Calculated properties

tetragonal BaMg<sub>2</sub>AgZn intermetallic in I4mm, no. 107; optPBE-vdW; E<sub>f</sub> -0.2 eV atom⁻¹
triclinic yttrium lutetium scandium oxide YLu<sub>2</sub>ScO<sub>6</sub> in P1, no. 1; optB88-vdW; computed smallest direct gap 4.431 eV
tetragonal TiNbAl<sub>6</sub> intermetallic in P4/mmm, no. 123; DFT (PBEsol); V/N 16 A^3/atom
rhombohedral BeCd<sub>3</sub>S<sub>2</sub>Se<sub>2</sub> in R3m, no. 160; DD-r2SCANH; computed E<sub>g</sub> 2.3 eV